Computed values

We ran DFT (LDA) on the (100) surface of monoclinic Cu3In2AlO6 (C2/m) (14.3 Å slab) and found that its electron affinity is 5.91 eV. When a (110) film of In (about 13 Å thick, with W for the outermost In) is calculated with DFT-PBEsol, the density of states within about 0.2 eV of the Fermi level is 1.141 states/eV per atom. We ran MACE-MPA-0+D3(BJ) (machine-learned potential) on the (010) surface of In2GaP3 (Imm2) (6.1 Å film) and found that its surface energy is 0.86 J/m2. We ran DFT-PBEsol on the (10-10) surface of hexagonal AcN (P63mc) (11.0 Å slab) and found that its ionization energy is 1.98 eV. We ran DFT-PBE on the (111) surface of face-centered cubic Ag (4.7 Å slab) (remark: doubtful) and found that its density of states within about 0.2 eV of the Fermi level is 0.289 states/eV per atom. When the (010) surface of monoclinic TaNSe (P21/c) (11.5 Å slab) is calculated with DFT-PBEsol, the surface energy is 0.90 J/m2. When W substituting for Nb in WC-type NbN (P-6m2) (1 in 18) is calculated with DFT-r2SCAN, the substitution energy is 1.63 eV. When a Ti(Zr)^{×} center in rhombohedral ZrTiN2 (R-3m) (relative to the pure elements, supercell of 32 atoms) is calculated with DFT-PBEsol (remark: doubtful: it includes the strain energy of another functional's geometry), the formation energy is 0.35 eV.